ordered InBiSSe0.5Te1.5 (Imm2) was studied in PBEsol (remark: doubtful: it relaxed to a cell whose proportions differ from the given one's by over 8%), where its average volume per atom equals 27.6 Å^3/atom.
Within PBEsol, TiRhSi (Pnma) is found to have an average volume per atom of 14.1 Å^3/atom.
Au4Cu4Ge (I4/mmm) was studied in PET-MAD-S 1.6 (machine-learned potential), where its average volume per atom equals 15.0 Å^3/atom.
ordered RbPt2Se1.5S1.5 (P1) was studied in PET-OMat-S+D3(BJ) (machine-learned potential), where its average volume per atom equals 24.8 Å^3/atom.
YGa3Cu4O8 (C2/m) was studied in SevenNet-l3i5 (machine-learned potential), where its average volume per atom equals 12.4 Å^3/atom.
Within PBEsol, CsSnBiI5Br (Cc) is found to have an average volume per atom of 42.7 Å^3/atom.
ordered InAs0.2Sb0.8 (R-3m) was studied in PBEsol, where its average volume per atom equals 26.5 Å^3/atom.
Mg2GaAl2 (P2/m) was studied in PET-OMAD-S (machine-learned potential), where its average volume per atom equals 18.4 Å^3/atom.
Ca6NiRhCu2 (Pm) was studied in PBEsol, where its average volume per atom equals 24.1 Å^3/atom.
Within r2SCAN, Bi2Ge2O7 (C2/m) is found to have an average volume per atom of 14.8 Å^3/atom.
Fe3B (Pnma) was studied in r2SCAN (remark: doubtful), where its average volume per atom equals 9.9 Å^3/atom.
MgGaAlSe2Te2 (C2) was studied in PBEsol, where its average volume per atom equals 28.2 Å^3/atom.